{"formula": "PtIrGe2", "sg": "P21/m, no. 11", "xc": "HISS", "density of states within about 0.2 eV of the Fermi level [states/eV per atom]": 0.114}
{"formula": "FeMn2B2", "sg": "P4/mbm, no. 127", "case": "(101) surface, 7.7 Å thick film", "xc": "HISS", "density of states within about 0.2 eV of the Fermi level [states/eV per atom]": 0.146, "spin polarisation near the Fermi level [%]": 60.28, "largest spin moment on one atom [μB]": 3.830}
{"formula": "Ni5Pt4", "sg": "I4/mmm, no. 139", "case": "(100) surface, 11.7 Å thick film", "xc": "HSE06", "remark": "doubtful: the cells may be in different spin or electronic states, so their differences needn't come from the stated change", "density of states within about 0.2 eV of the Fermi level [states/eV per atom]": 0.281, "spin polarisation near the Fermi level [%]": -20.64, "largest spin moment on one atom [μB]": 1.316}
{"formula": "Zn2Rh5Ti", "sg": "I4/mmm, no. 139", "case": "(100) surface, 5.9 Å thick film", "xc": "PBEsol", "density of states within about 0.2 eV of the Fermi level [states/eV per atom]": 1.064}
{"formula": "Al3Ga2Zr", "sg": "C2/c, no. 15", "case": "(001) surface, 15.6 Å thick film", "xc": "TM", "density of states within about 0.2 eV of the Fermi level [states/eV per atom]": 0.289}
{"formula": "VMn2Zn", "sg": "P4/mmm", "case": "(110) surface, 8.2 Å film", "xc": "EV93", "remark": "doubtful", "density of states within about 0.2 eV of the Fermi level [states/eV per atom]": 0.643, "spin polarisation near the Fermi level [%]": -41.81, "largest spin moment on one atom [μB]": 2.956}
{"formula": "ε-nickel nitride", "case": "(11-20) surface, 4.5 Å thick film", "xc": "GAM", "density of states within about 0.2 eV of the Fermi level [states/eV per atom]": 1.014}
{"formula": "indium bismuthide (InBi)", "sg": "P4/nmm, no. 129", "xc": "PBEsol", "density of states within about 0.2 eV of the Fermi level [states/eV per atom]": 0.291, "mean Fermi velocity [10⁵ m/s]": 6.613}
{"formula": "GaCo4Mn3", "sg": "I4/mmm, no. 139", "case": "(100) surface, 7.9 Å thick film", "xc": "r²SCAN+rVV10", "density of states within about 0.2 eV of the Fermi level [states/eV per atom]": 0.717, "spin polarisation near the Fermi level [%]": -2.03, "largest spin moment on one atom [μB]": 3.605}
{"formula": "Co3Al4", "sg": "R-3m", "xc": "r²SCAN+rVV10", "density of states within about 0.2 eV of the Fermi level [states/eV per atom]": 0.684}
{"formula": "TiTaNb2N4", "sg": "P4mm", "case": "(110) surface, 10.8 Å film", "xc": "r2SCAN", "density of states within about 0.2 eV of the Fermi level [states/eV per atom]": 0.360}
{"formula": "GaRh2Mn", "sg": "Fm-3m, no. 225", "xc": "r2SCAN", "density of states within about 0.2 eV of the Fermi level [states/eV per atom]": 0.606, "mean Fermi velocity [10⁵ m/s]": 3.123, "spin polarisation near the Fermi level [%]": 63.87, "largest spin moment on one atom [μB]": 3.856}
{"formula": "Co2Cr", "sg": "Cmcm, no. 63", "case": "(001) surface, 3.9 Å thick film", "xc": "r2SCAN", "remark": "doubtful", "density of states within about 0.2 eV of the Fermi level [states/eV per atom]": 0.951, "spin polarisation near the Fermi level [%]": 43.63, "largest spin moment on one atom [μB]": 2.904}
{"formula": "YGeS", "sg": "I4/mmm, no. 139", "case": "(100) surface, 5.6 Å thick film", "xc": "vdW-DF3-opt2", "remark": "doubtful", "density of states within about 0.2 eV of the Fermi level [states/eV per atom]": 0.432}
{"formula": "Au4Si", "case": "(110) surface slab, approx. thickness 8 Å, Cd instead of the outermost Au", "xc": "r2SCAN", "density of states within about 0.2 eV of the Fermi level [states/eV per atom]": 0.420}
{"formula": "Sn2Pd3Mg2", "sg": "R3m, no. 160", "case": "(11-20) surface, 9.0 Å thick film", "xc": "PBEsol", "density of states within about 0.2 eV of the Fermi level [states/eV per atom]": 0.423}